First-principles data

AlGa$_2$Ca (#62), neutral interstitial Ga, 32-atom cell by optPBE-vdW → density of states within about 0.4 eV of the Fermi level 0.266 states/eV per atom
Zn$_5$Au(10$\bar{1}$0) (#189), 16.5 Å film by HSE03 → density of states within about 0.2 eV of the Fermi level 0.179 states/eV per atom
ReMoTaSe$_6$ (#8), 2D slab, 2 layers by r2SCAN+rVV10 → calculated smallest direct gap 1.043 eV
Pd$_3$Ti(100) (#139), 7.7 Å film by r2SCAN+rVV10 → work function 4.5 eV
niobium diselenide (#194), Ru incorporated on the Nb sublattice (site 2 of 2), 1 in 16 by r2SCAN+D3(BJ) → density of states within about 0.4 eV of the Fermi level 0.491 states/eV per atom
La$_2$Ba$_2$SiGe$_3$ (#8) by MACE-MPA-0 (machine-learned potential) → bulk modulus 36 GPa
PdZr$_2$Ge$_2$(100) (#127), 13.2 Å film by r2SCAN+D3(BJ)-ATM → surface energy 2.1 J/m²
PdRh$_3$ (#139), neutral Pd-site vacancy, 32-atom cell, Pd-rich by r²SCAN (remark: doubtful) → formation energy 1.5 eV
SnGeSi$_2$O$_8$ (#1) by MACE-MPA-0+D3(BJ) (machine-learned potential) → volume 16 Å³ per atom
SnSi7C8 (C2) by HSE06 → lattice constant a 9.890 Å, lattice constant b 4.436 Å, lattice constant c 8.857 Å
Ni$_7$Co$_4$Fe(001) (#2), 6.0 Å film by HSE06 → work function 4.4 eV
pyrochlore-type lanthanum zirconate, C incorporated on the O sublattice (next to 4 La), 1 in 28 by r²SCAN → lattice constant a 10.84 Å, mean distance from the doped site to its 4 nearest neighbours 2.406 Å, change in volume per atom 0.761 %
Ga$_9$NAs$_8$ (#157), neutral Ga-site vacancy (site 1 of 4), 36-atom cell, from the pure elements by r²SCAN (remark: doubtful) → formation energy 3.2 eV
uranium nitride chloride (#129) by HSE06 → largest spin moment on one atom 1.576 μB
Al$_3$In$_2$P$_5$ (#119), Sn incorporated on the P sublattice (next to 4 In), 1 in 25 by r²SCAN → net spin moment of the cell 1 μB, largest spin moment on one atom 0.164 μB
AlAgCoTi(110) (#99), 16.1 Å film by SOGGA → density of states within about 0.2 eV of the Fermi level 0.847 states/eV per atom
Al$_2$Pd(110) (#225), 14.6 Å film by rMGGAC → work function 4.4 eV
Sn$_2$Rh$_2$Sr(101) (#139), 8.2 Å film by GGA-PBEsol → surface energy 1.2 J/m²
Hf$_2$ScBa$_3$O$_9$ (#164), Nb incorporated on the Hf sublattice, 1 in 4 by HSE06 → substitution energy -1.3 eV
KAgCO3 (Pcca), Ge substituting for C, 12.5% Ge by HSE06 → calculated widest gap near the Fermi level 3.573 eV, calculated gap between filled and empty levels 3.573 eV
NbMoS3Se (Cm), sheet, 2 layers by rVV10 → calculated band gap 0.0 eV
Ag4Cu2AsPSe8 (C2) by GGA-PBEsol → volume 23 Å³ per atom
AuSrAs (#187), neutral O interstitial, 36-atom cell by SOGGA → density of states within about 0.4 eV of the Fermi level 0.170 states/eV per atom
SrBe2N2 (I4/mcm), (100) surface, 11.2 Å film by PBEsol+D3(BJ) → calculated smallest direct gap 1.757 eV
Ga$_2$FeZr$_6$ (#189), neutral Ga-site vacancy, 27-atom cell, from the pure elements by r²SCAN → formation energy 3.2 eV
CuIr$_2$La$_2$ (#12), neutral Cu-site vacancy, 30-atom cell by r²SCAN → mean outward shift of the defect site's first shell of neighbours 0.098 Å, largest shift of a host atom 0.099 Å
Cr$_3$Hf$_4$C$_2$N$_5$ (#160), S incorporated on the N sublattice (site 1 of 5), 20% S by r²SCAN → lattice constant a 3.179 Å, lattice constant c 55.18 Å, mean distance from the doped site to its 6 nearest neighbours 2.559 Å, change in volume per atom 6.998 %
Ni$_2$PtRh (#99) by PET-OMat-S (machine-learned potential) → shear modulus (Hill average) 92.10 GPa, Young's modulus (Hill average) 241.2 GPa, elastic constant C11 345.1 GPa, elastic constant C12 144.1 GPa, elastic constant C13 174.6 GPa, elastic constant C33 242.9 GPa
PbBi2O6 (P-31m) by r2SCAN-L → volume 16 Å³ per atom
CdMgSeTe(11$\bar{2}$0) (#160), 6.6 Å film by HSE06 → surface energy 0.3 J/m²
W$_3$Ge (#223), neutral C interstitial, 32-atom cell by GGA-PBEsol → density of states within about 0.4 eV of the Fermi level 0.479 states/eV per atom
Nb$_2$SnBaO$_8$ (#12) by MACE-MPA-0 (machine-learned potential) → lowest optical phonon at the zone centre (negative if imaginary) 36.40 cm⁻¹